A neutral lithium antisite on the sodium site in NaLi2InF6 (space group R3) (supercell size: 40 atoms, reference: pure elements) was studied in LDA (remark: doubtful: it includes the strain energy of another functional's geometry), where its energy of formation equals -0.1 eV.